r2SCAN on HSE06 geometries gives the point defect W$_\text{Hf}$ in HfZrO$_4$ (HZO) (Pc, No. 7) (polar orthorhombic phase, Hf and Zr in alternate (001) planes, charge -1, spin 3/2, about C1 symmetry, nucleus: Zr with 7 O at 2.05 to 2.24 Å, 3.41 Å from the atom with the most spin) (remark: hardly checked against measurements for such a metal; the isotropic part lacks core polarization; in a test radical the isotropic part was over 25% off the all-electron value) a ⁹¹Zr anisotropic hyperfine coupling constant b (A∥ = a + 2b) of 0.27 MHz.

hybrid DFT (HSE06) predicts that the point defect Ir$_\text{Zr}$ in monoclinic zirconium dioxide (P2$_1$/c, No. 14) (charge +3, spin 2, about C1 symmetry, nucleus: Zr with 7 O at 2.04 to 2.26 Å, 3.23 Å from the atom with the most spin) (remark: hardly checked against measurements for such a metal; the isotropic part lacks core polarization) has a ⁹¹Zr anisotropic hyperfine coupling constant b (A∥ = a + 2b) of -0.85 MHz.